nitrided SiO2/Si(110), Si dangling bond (backed by three O) (charge +1; 5.7 Å into the amorphous SiO2 from the interface; nearest its centre are Si at 0.0 Å, O at 1.5 Å and O at 1.5 Å) in a stack
functional: PBEsol on HSE06 geometries
remark: atoms' shifts narrowly missed their lab check; one small model of the interface
initial-state O 1s binding-energy shift caused by the defect (mean over 3 atoms 3.8 Å from the defect's centre): 0.77 eV
initial-state Si 2p binding-energy shift caused by the defect (one atom 3.8 Å from the defect's centre): 0.63 eV
initial-state O 1s binding-energy shift caused by the defect (one atom 3.9 Å from the defect's centre): 0.77 eV

gas-phase reaction InH2I → InH2 + I
functional: a collision-limit estimate on r2SCAN-D4//PBE0-D3(BJ)
remark: not checked against measurements
log10 of an upper bound on the high-pressure rate constant in s⁻¹ (200 °C): -16.4
log10 of an upper bound on the high-pressure rate constant in s⁻¹ (300 °C): -10.8
log10 of an upper bound on the high-pressure rate constant in s⁻¹ (400 °C): -6.8

ML GeSe (structure type: SnS), biaxial strain ε = +1%, relaxation started from a polar configuration
functional: LDA
remark: not checked against measurements
calculated band gap: 0.93 eV

Cu in place of one W atom 1.2 Å below the Si-terminated tetragonal WSi2(112) surface
functional: RPBE on rescaled rev-vdW-DF2 geometries
remark: the same calculation in rev-vdW-DF2 missed its lab check on pure metals
substitution energy (Cu taken from solid Cu, W returned to solid W): 1.91 eV
segregation energy (from the like site 5.1 Å deep, negative if this site is favored): -0.39 eV

bare Mo(110) surface, reaction Hf(OiPr)4 → C12H27HfO4* + H* (by C-H scission; Hf(OiPr)4 = tetraisopropoxohafnium), 1.54 nm² supercell
functional: RPBE//r2SCAN+rVV10
remark: r2SCAN+rVV10 missed its lab check on barriers
activation barrier (from the adsorbed state): 0.82 eV
transition-state energy (relative to the separated reactants): 1.03 eV

pair of neutral V and Ge atoms in vacuum, lowest unrestricted SCF solution located
functional: scalar-relativistic r2SCAN
net number of unpaired spins (0.25 Å apart): 1
net number of unpaired spins (0.3 Å apart): 1
net number of unpaired spins (0.35 Å apart): 1
net number of unpaired spins (0.4 Å apart): 1
net number of unpaired spins (0.45 Å apart): 1
net number of unpaired spins (0.5 Å apart): 1

dissociative attachment process e + SFCl → Cl⁻ + SF in the gas phase
functional: r2SCAN-D4//ωB97X-D3(BJ)
remark: not checked against measurements
thermochemical threshold energy at 0 K: -0.71 eV

gas-phase dissociative ionization e⁻ + GaMe2(OMe) → GaMe(OMe) + CH3⁺ + 2 e⁻
functional: r2SCAN-D4//ωB97X-D3(BJ)
remark: not checked against measurements
thermochemical threshold energy at 0 K: 13.07 eV